Calculated properties

Q: What does DFT (PBEsol) give for In on Co's site next to a vacancy of Co in hcp Co (P63/mmc) (in the lowest form on its migration path)?
A: The on-site magnetic moment of the solute is -0.1 μB and the change in total magnetic moment due to the defect is -4.4 μB.